Calculated properties

tetragonal Hf₂CoIn [P4/mmm, no. 123] by DFT (r2SCAN) => ΔEf -0.3 eV/atom